lanthanum magnesium tantalum nitride (LaMg2TaN4) (Pmn2_1) was studied in GW (G0W0 from r2SCAN), where its Z factor at the valence band edge equals 0.76 and its QP renormalization factor Z_CBM equals 0.81.
CuAlGeSe4 (I-4) was studied in GW (G0W0 from r2SCAN), where its Z factor at the valence band edge equals 0.71 and its QP renormalization factor Z_CBM equals 0.76.
double perovskite AuAgCs2Cl6 (I4/mmm) was studied in GW (G0W0 from r2SCAN), where its Z factor at the valence band edge equals 0.67 and its QP renormalization factor Z_CBM equals 0.68.
gallium aluminum oxide (Ga7AlO12) (P-1) was studied in GW (G0W0 from r2SCAN), where its Z factor at the valence band edge equals 0.79, its QP renormalization factor Z_CBM equals 0.85 and its calculated band gap with SOC equals 5.17 eV.
Within GW (G0W0 from r2SCAN), magnesium nickel tin oxide (MgNiSnO4) (Imma) is found to have a Z factor at the valence band edge of 0.73 and a QP renormalization factor Z_CBM of 0.83.
copper magnesium aluminum selenide (CuMg2AlSe4) (I-42m) was studied in GW (G0W0 from r2SCAN), where its Z factor at the valence band edge equals 0.71 and its QP renormalization factor Z_CBM equals 0.81.
copper magnesium tin selenide (Cu2MgSnSe4) (I-4) was studied in GW (G0W0 from HSE06), where its Z factor at the valence band edge equals 0.74 and its QP renormalization factor Z_CBM equals 0.78.
Within GW (G0W0 from r2SCAN), La2Si2O7 (P21/c) is found to have a Z factor at the valence band edge of 0.78 and a QP renormalization factor Z_CBM of 0.84.
copper zinc aluminum telluride (CuZn2AlTe4) (I-42m) was studied in GW (G0W0 from r2SCAN), where its Z factor at the valence band edge equals 0.75 and its QP renormalization factor Z_CBM equals 0.79.
Within GW (G0W0 from r2SCAN), Cu2SrBaS2F2 (P4mm) is found to have a Z factor at the valence band edge of 0.73 and a QP renormalization factor Z_CBM of 0.81.
Zn2Ge3O8 (P4_332) was studied in GW (G0W0 from r2SCAN), where its Z factor at the valence band edge equals 0.79 and its QP renormalization factor Z_CBM equals 0.84.
barium strontium silver arsenide (BaSrAg2As2) (P-3m1) was studied in GW (G0W0 from HSE06), where its Z factor at the valence band edge equals 0.76 and its QP renormalization factor Z_CBM equals 0.77.